Calculated properties

Q: What does HSE06 + Boltzmann transport with a constant relaxation time give for rhombohedral TaBe₃ (R3̄m) (after r2SCAN structural relaxation) (remark: the same calculation in r2SCAN missed its lab check on Hall coefficients for a constant mean free path; the mean Hall coefficient's sign depends on the scattering that is assumed)?
A: The ordinary R_H at 295 K (H ∥ a, low-field limit, negative if electron-like) is 3.96 ×10⁻¹⁰ m³/C, the ordinary Hall resistivity per unit field ρ_H/B at 295 K for weak B along c (negative for electron-like conduction) is -1.72 ×10⁻¹⁰ m³/C and the ordinary R_H at 295 K (low-field limit, directional average, negative if electron-like) is 2.07 ×10⁻¹⁰ m³/C.